Crystal; Space group; Case; Functional; Result
HgCd3Se2Te2; R3m; -; PBEsol; volume 31.4 Å^3/atom
Ba4SbO6; R-3c, #167; -; HSE06; "C33 138.5 GPa; C44 25.09 GPa; VRH Poisson's ratio 0.298; polycrystalline P-wave velocity 4.216 km/s; isotropic aggregate V_S 2.263 km/s; θ_D^el 283.9 K"
C3H5AuFN; P2_1/m, #11; -; PBEsol+D3; calculated energy gap 3.46 eV
BaPb3; R-3m; +1.6% biaxial strain in the (0001) plane; optB88-vdW; "density of states N(E) averaged over approximately E_F ± 0.4 eV 0.540 states/eV per atom; strain energy 3.039 meV/atom; mean in-plane normal stress in the tension-positive convention 0.789 GPa"
Re2Cr5; I4/mmm, #139; -; PBEsol; calculated energy gap 0.00 eV
TiSi2C3; P3m1, #156; -; r²SCAN+rVV10; "theoretical density 3.662 g/cm^3; average nearest-neighbor distance ⟨d_NN⟩ 1.839 Å; unit-cell parameter a 2.782 Å; unit-cell parameter c 9.477 Å; average distance from the Ti site to its 7 nearest neighbors 2.676 Å"
ordered VS0.5Se1.5; Pmn2_1, #31; -; LDA; net magnetic moment μ 0.23 μB per atom
ZrPt2S2Se4; Cm; -; r²SCAN+D3(BJ); electron effective mass m* 0.43 m_0